scalar-relativistic r²SCAN gives a neutral Lu atom interacting with a neutral Au atom in vacuum (interaction energy as a fraction of the bare internuclear repulsion, lowest state identified) (remark: not checked against measurements) a screening function (1.6 Å apart) of 0.000331, a screening function (1.8 Å apart) of 0.000105, a screening function (2 Å apart) of -1.28e-05 and a screening function (2.2 Å apart) of -7.46e-05.
binary-encounter-Bethe (BEB) theory on Hartree-Fock orbitals with an ωB97M-V threshold gives gaseous CoCl(tmeda) (name: chloro(tetramethylethylenediamine)cobalt) (remark: not checked against measurements; its ionization threshold is unsure; Hartree-Fock's electronic state may differ from DFT's) a total electron-impact ionization cross section at 50 eV of 23.4 Å², a total electron-impact ionization cross section at 70 eV of 25.2 Å², a total electron-impact ionization cross section at 100 eV of 24.9 Å², a total electron-impact ionization cross section at 200 eV of 20.4 Å², a total electron-impact ionization cross section at 500 eV of 12.3 Å² and a total electron-impact ionization cross section at 1000 eV of 7.59 Å².